Within r2SCAN+D3(BJ), TiSn3S8 [P3m1] (uniaxially strained by -1% along [1-100]) is found to have a mean strain normal to the load axis of 0.214 %.
La4ScSbSe2 [P2/m] (cell parameters taken from La4BiSbSe2) was studied in HISS, where its near-Fermi-level density of states (DOS, window half-width ≈ 0.2 eV) equals 0.574 states/eV per atom.
Within r²SCAN, Mg2Cd3Se3Te2 [R3m] (under biaxial strain of -3% in the (10-10) plane) is found to have an electron effective mass of 0.13 m0.
Within GGA-PBEsol, Ca2HfFeO6 [Fm-3m] (cell parameters taken from Ba2HfFeO6) is found to have a nearest-neighbor distance averaged over all atoms of 2.105 Å and an average nearest-neighbor distance at the 12-coordinate Ca site of 2.815 Å.